When the (100) surface plane of orthorhombic ordered Sb2Se0.5Te2.5 in Imm2 (8.7 Å thick) is calculated with HSE06 hybrid DFT, the N(E) within ~0.2 eV of EF is 0.323 states/eV per atom. We ran r2SCAN+SOC on Ta4Al2CN in P-3m1 and found that its N(E) within ~0.2 eV of EF is 0.262 states/eV per atom. When the (001) surface of Pd5Al2 in C2/c (7.1 Å film) is calculated with GGA-PBEsol, the N(E) within ~0.2 eV of EF is 0.387 states/eV per atom. We ran HISS on HfPdSi in P-62m and found that its N(E) within ~0.2 eV of EF is 0.261 states/eV per atom.